WPt4Cu3 (100) surface (space group I4/mmm, No. 139), film 7.8 angstroms in thickness by DFT-PBEsol => workfunction 5.22 eV
TiRuRhZn (110) surface (space group F-43m, No. 216), film 8.5 angstroms in thickness by DFT-HSE06 => workfunction 4.40 eV
RuRh3, (100) slab, approximately 8 Å thick, with Fe on the outermost Ru sites by DFT-PBEsol => workfunction 5.02 eV
IrCo2Pt (space group P4/nmm), (100) surface, 3.7 Å film by PBEsol+SOC => workfunction 5.22 eV
Bi3Se3O (space group P63/m), (0001) surface, 6.0 Å film by GAM => workfunction 3.53 eV
MoIr2, (001) slab, ~11 Å thick ({0001} of the parent hexagonal lattice), outermost Ir replaced by Ni by DFT-PBEsol => workfunction 4.71 eV
ScPd7Ge2 (100) surface (space group I4/mmm, No. 139), film 4.0 angstroms in thickness by DFT-PBEsol => workfunction 4.45 eV
MgPd2 (001) surface (space group Pnma, No. 62), film 16.2 angstroms in thickness by r2SCAN+SOC => workfunction 4.06 eV
VAu (100) surface (space group P21/m, No. 11), film 5.5 angstroms in thickness by DFT-PBEsol => workfunction 4.48 eV
TiMoN (110) surface (space group I41md, No. 109), film 4.4 angstroms in thickness by DFT-r2SCAN => workfunction 3.61 eV
PtPd5Ag4 (110) surface (space group P4/mmm, No. 123), film 5.9 angstroms in thickness by DFT-PBEsol => workfunction 4.99 eV
PdAuIn4 (space group P4/mmm), (101) surface, 3.7 Å film by vdW-DF3-opt2 => workfunction 4.18 eV
Co2Ni8Zn (100) surface (space group C2/m, No. 12), film 6.1 angstroms in thickness by PBEsol+SOC => workfunction 4.60 eV
Sc7Rh2Se2 (010) surface (space group Imm2, No. 44), film 7.0 angstroms in thickness by DFT-r2SCAN => workfunction 3.85 eV
RhNiZn2 (110) surface (space group Fm-3m, No. 225), film 8.2 angstroms in thickness by BLYP => workfunction 3.87 eV
Ta5Mo3 (space group P4/mmm), (110) surface, 9.1 Å film by DFT-PBEsol => workfunction 4.71 eV